* Cs₂SiH₆ (space group Fm-3m), ε_[001] = +1%, uniaxial: r²SCAN volume 17.3 Å³/atom
* SrCu3Si4O12 (space group Im-3): GGA-PBEsol minimum optical phonon frequency ω_min at the Γ point (imaginary modes negative) 146.2 cm⁻¹
* niobium selenide NbSe₂ (space group P4₂/mnm): r²SCAN DOS within ~0.2 eV of EF 0.548 states/eV per atom
* Zr-Ni-Au compound Zr₂NiAu₃ (space group P4mm): MACE-MPA-0 (machine-learned potential) elastic stiffness coefficient c44 56.07 GPa, Poisson's ratio (Voigt–Reuss–Hill average) 0.387